Calculated properties

Ga2Ti (No. 191); DFT-PBEsol; net moment: 0.13 μB/atom
SrZrCo4As4 (C2/m), spins ferromagnetic; DFT-PBEsol; net moment: 0.26 μB/atom
Ni2CdCl6, two-dimensional crystal, at the lattice parameters of MnNi2Cl6; DFT-HSE06; net moment: 0.44 μB/atom
Pt2PdCo3 (No. 156), at the lattice parameters of Co3PdNi2; DFT-PBEsol; net moment: 1.01 μB/atom
AgCo6 (No. 164); DFT-PBE; net moment: 1.37 μB/atom
Ga2Co6Mn3Sb (No. 164); DFT-PBE; net moment: 1.18 μB/atom
SnMoO4 (No. 65), sheared by +3.6% between the [010] and [100] axes; DFT-r2SCAN; net moment: 0.00 μB/atom
Co6Fe (No. 166); DFT-PBEsol; net moment: 1.71 μB/atom